DFT results

the product complex of the gas-phase protolysis Ir(MeCp)(chd) + HBr → Ir(chd)Br + MeCpH (singlet; MeCpH: 1-methylcyclopentadiene, chd: 1,3-cyclohexadiene) was studied in ωB97X-D3(BJ), where its H–C separation for the bond created by the reaction equals 1.10 angstrom and its Mayer bond index of the H-C bond that the reaction creates equals 0.95. Within ωB97X-D3(BJ), the transition state of the gas-phase protolysis NbCp(CO)4 + HI → NbI(CO)4 + CpH (singlet path) is found to have a length of the forming H–C bond of 1.27 angstrom and a Mayer bond index for the forming H-C bond of 0.53. the transition state of the gas-phase protolysis SiHCl(CH3)2 + H2 → SiH2ClCH3 + CH4 (singlet path) was studied in ωB97X-D3(BJ), where its length of the forming H–C bond equals 1.31 angstrom and its Mayer bond index for the forming H-C bond equals 0.41. Within ωB97X-D3(BJ), the transition state of the gas-phase protolysis Pt(CH3)3Cp + HI → Pt(CH3)2CpI + CH4 (singlet path, step 1 of 2) is found to have a H–C separation for the bond created by the reaction of 1.37 angstrom and a Mayer bond index of the H-C bond that the reaction creates of 0.41. Within ωB97X-D3(BJ), the transition state of the gas-phase protolysis PtH(MeCp)(CH3)2 + H2 → PtH2(MeCp)(CH3) + CH4 (singlet path) is found to have a length of the forming H–C bond of 1.69 angstrom and a Mayer bond index for the forming H-C bond of 0.25. Within ωB97X-D3(BJ), the product complex of the gas-phase protolysis Cu(P(CH3)3)Cp + CH3OH → Cu(P(CH3)3)(CH3O) + CpH (singlet) is found to have a H–C separation for the bond created by the reaction of 1.10 angstrom and a Mayer bond index of the H-C bond that the reaction creates of 0.92. the gas-phase formation of BI3 and CH4 from BI2CH3 and HI by protonolysis was studied in ωB97X-D3(BJ), where its r(H–C) for the bond formed in the second product equals 1.10 angstrom and its Mayer bond order (MBO) of the newly formed H–C bond in the second product equals 1.00. Within ωB97X-D3(BJ), the transition state of the gas-phase protolysis MnCp2 + CH3C(O)OH → Mn(CH3C(O)O)Cp + CpH (sextet path) is found to have a length of the forming H–C bond of 1.36 angstrom and a Mayer bond index for the forming H-C bond of 0.48. Within ωB97X-D3(BJ), the gas-phase silylation Mo(CH2CHCH2)Cp(CO)2 + SiHCl3 → Mo(SiCl3)Cp(CO)2 + CH3CHCH2 is found to have a r(H–C) for the bond formed in the second product of 1.10 angstrom and a Mayer bond order (MBO) of the newly formed H–C bond in the second product of 0.96. Within ωB97X-D3(BJ), the product complex of the gas-phase protolysis Rh(cod)Cp + HBr → Rh(cod)Br + CpH (singlet; cod: 1,5-cyclooctadiene) is found to have a H–C separation for the bond created by the reaction of 1.10 angstrom and a Mayer bond index of the H-C bond that the reaction creates of 0.95. Within ωB97X-D3(BJ), the transition state of the gas-phase protolysis Pt(MeCp)(CH3)I2 + HI → Pt(MeCp)I3 + CH4 (singlet path) is found to have a length of the forming H–C bond of 1.33 angstrom and a Mayer bond index for the forming H-C bond of 0.44. the gas-phase TS for protolytic formation of Mo(CH2CHCH2)3Cl from Mo(CH2CHCH2)4 and HCl with release of CH3CHCH2 (singlet path, step 1 of 2) was studied in ωB97X-D3(BJ), where its H–C separation for the bond created by the reaction equals 1.35 angstrom and its Mayer bond index of the H-C bond that the reaction creates equals 0.41.